{"formula": "Cu3PS4", "sg": "Pmn21", "xc": "PET-MAD corrected by r2SCAN, by classical dynamics", "remark": "an upper limit", "base-10 logarithm of the tracer self-diffusion coefficient of copper at 600 K with no defects introduced (value or upper bound) [log₁₀ of cm²/s]": -8.48, "log₁₀ of the MD-simulated 600 K Cu ionic conductivity σ (defect-free lattice, DFT-corrected machine-learning potential, may be an upper limit) [S/cm]": -3.66}
{"formula": "tetragonal chalcocite (Cu2S)", "case": "element: Cu, temperature: 600, vacancies: 0", "xc": "PET-MAD corrected by r2SCAN, by classical dynamics", "base-10 logarithm of the tracer self-diffusion coefficient of copper at 600 K with no defects introduced (value or upper bound) [log₁₀ of cm²/s]": -4.95, "log₁₀ of the MD-simulated 600 K Cu ionic conductivity σ (defect-free lattice, DFT-corrected machine-learning potential, may be an upper limit) [S/cm]": 0.56, "activation energy for Cu diffusion in the perfect crystal from MD with a DFT-corrected potential [eV]": 0.18}
{"formula": "orthorhombic Cu7Se4", "sg": "Pnma", "case": "element: Cu, temperature: 600, vacancies: 0", "xc": "PET-MAD corrected by r2SCAN, by classical dynamics", "base-10 logarithm of the tracer self-diffusion coefficient of copper at 600 K with no defects introduced (value or upper bound) [log₁₀ of cm²/s]": -5.00, "activation energy for Cu diffusion in the perfect crystal from MD with a DFT-corrected potential [eV]": 0.19}
{"formula": "CuScTi2S6", "sg": "I41/amd", "xc": "PET-MAD corrected by r2SCAN, by classical dynamics", "remark": "an upper limit", "base-10 logarithm of the tracer self-diffusion coefficient of copper at 600 K with no defects introduced (value or upper bound) [log₁₀ of cm²/s]": -7.96}